Computed values

| crystal | theory | remark | result |
|---|---|---|---|
| single Ir adatom on Ir(110)-(1×2), with missing rows | transition-state theory on PBEsol with r²SCAN+rVV10's prefactor | the same calculation in r2SCAN+rVV10 missed its lab check on barriers | rate per path of hopping in the easiest direction (25 °C) 3.3e-11 s⁻¹; rate per path of hopping in the easiest direction (100 °C) 1.1e-06 s⁻¹; rate per path of hopping in the easiest direction (250 °C) 0.17 s⁻¹; rate per path of hopping in the easiest direction (400 °C) 130 s⁻¹ |
| a single Ta adatom on bare TaC(100) | transition-state theory on rev-vdW-DF2 with r²SCAN+rVV10's prefactor | the same calculation in r2SCAN+rVV10 missed its lab check on barriers | rate per path of hopping in the easiest direction (25 °C) 8.6e+08 s⁻¹; rate per path of hopping in the easiest direction (100 °C) 3.7e+09 s⁻¹; rate per path of hopping in the easiest direction (250 °C) 1.9e+10 s⁻¹; rate per path of hopping in the easiest direction (400 °C) 4.7e+10 s⁻¹ |
| hafnium adatom on molybdenum (110) | transition-state theory on r²SCAN+rVV10 | this method missed its lab check on barriers | rate per path of hopping in the easiest direction (25 °C) 1.1e+06 s⁻¹; rate per path of hopping in the easiest direction (100 °C) 1.8e+07 s⁻¹; rate per path of hopping in the easiest direction (250 °C) 4.4e+08 s⁻¹; rate per path of hopping in the easiest direction (400 °C) 2.5e+09 s⁻¹ |
| single Zn adatom on unpassivated Ti-terminated TiN(111) | transition-state theory on r²SCAN+rVV10 with rev-vdW-DF2's prefactor | this method missed its lab check on barriers; the program warned about an electronic state; the slab's magnetism may be an artefact; only a scale, as the barrier is under 3 kT | rate per path of hopping in the easiest direction (250 °C) 1.5e+11 s⁻¹; rate per path of hopping in the easiest direction (400 °C) 2.7e+11 s⁻¹ |
| isolated Mo adatom on Ru(0001) under 1.5% biaxial compressive strain | transition-state theory on PBEsol with r²SCAN+rVV10's prefactor | not checked against measurements | rate per path of hopping in the easiest direction (25 °C) 420 s⁻¹; rate per path of hopping in the easiest direction (100 °C) 40000 s⁻¹; rate per path of hopping in the easiest direction (250 °C) 7.2e+06 s⁻¹; rate per path of hopping in the easiest direction (400 °C) 1.3e+08 s⁻¹ |
| isolated Mo atom adsorbed on W(110) covered by two pseudomorphic Ag overlayers | transition-state theory on PBEsol with r²SCAN+rVV10's prefactor | not checked against measurements; the added element's arrangement is assumed | rate per path of hopping in the easiest direction (25 °C) 1e+07 s⁻¹; rate per path of hopping in the easiest direction (100 °C) 1.2e+08 s⁻¹; rate per path of hopping in the easiest direction (250 °C) 1.9e+09 s⁻¹; rate per path of hopping in the easiest direction (400 °C) 9.1e+09 s⁻¹ |
| Cu adatom (single) on Cu(111), top layer Cu_3Au in composition | transition-state theory on r²SCAN+rVV10 | not checked against measurements; the added element's arrangement is assumed | rate per path of hopping in the easiest direction (25 °C) 2.9e+07 s⁻¹; rate per path of hopping in the easiest direction (100 °C) 2.7e+08 s⁻¹; rate per path of hopping in the easiest direction (250 °C) 3.4e+09 s⁻¹; rate per path of hopping in the easiest direction (400 °C) 1.4e+10 s⁻¹ |
| isolated Ir adatom on Co(0001) under 3% biaxial compressive strain | transition-state theory on RPBE | not checked against measurements; only a scale, as the barrier is under 3 kT | rate per path of hopping in the easiest direction (250 °C) 1.2e+11 s⁻¹; rate per path of hopping in the easiest direction (400 °C) 2.2e+11 s⁻¹ |
| one adsorbed Rh atom on the bare (100) surface of MgO | transition-state theory on PBEsol with r²SCAN+rVV10's prefactor | the same calculation in r2SCAN+rVV10 missed its lab check on barriers; only a scale, as the barrier is under 3 kT | rate per path of hopping in the easiest direction (250 °C) 4.7e+10 s⁻¹; rate per path of hopping in the easiest direction (400 °C) 8.8e+10 s⁻¹ |
| a single Mo adatom on monolayer MoTe2 | transition-state theory on HSE06//r²SCAN+rVV10 with r²SCAN+rVV10's prefactor | the same calculation in r2SCAN+rVV10 missed its lab check on barriers; the adatom is metastable, as it's lower once it enters or rearranges the surface; functionals disagree on its spin; only a scale, as the barrier is under 3 kT | rate per path of hopping in the easiest direction (400 °C) 1.8e+11 s⁻¹ |
| single Ru atom adsorbed on the bare Ta-terminated θ-TaN(0001) surface | transition-state theory on RPBE with rev-vdW-DF2's prefactor | the same calculation in r2SCAN+rVV10 missed its lab check on barriers | rate per path of hopping in the easiest direction (25 °C) 560000 s⁻¹; rate per path of hopping in the easiest direction (100 °C) 1.2e+07 s⁻¹; rate per path of hopping in the easiest direction (250 °C) 4.1e+08 s⁻¹; rate per path of hopping in the easiest direction (400 °C) 2.9e+09 s⁻¹ |
| single Mo adatom on Ag(1 ML, pseudomorphic)/Pt(111) | transition-state theory on r²SCAN+rVV10 with PBEsol's prefactor | not checked against measurements; the slab's magnetism may be an artefact; the added element's arrangement is assumed; only a scale, as the barrier is under 3 kT | rate per path of hopping in the easiest direction (25 °C) 3.2e+11 s⁻¹; rate per path of hopping in the easiest direction (100 °C) 4.3e+11 s⁻¹; rate per path of hopping in the easiest direction (250 °C) 5.9e+11 s⁻¹; rate per path of hopping in the easiest direction (400 °C) 7.1e+11 s⁻¹ |